Computed values

We ran rev-vdW-DF2 on the band of the O-H stretch of weakly hydrogen-bonded OH bonded to Hf and Si (one mode per cell) at the reacting site after the step Hf-O-H* + AlMe3 → Hf-O-AlMe2* + CH4 (earlier: HfCl4 binds at O-H and loses Cl as HCl, then H2O replaces the grafted group's Cl with OH, releasing HCl (three times)) on α-cristobalite SiO2(101) with 4.9 single silanols per nm² (1.6 nm² cell) (remark: such values missed their lab check in r2SCAN+rVV10; the product may have lower forms) and found that its band position (harmonic approximation) is 3520 cm⁻¹.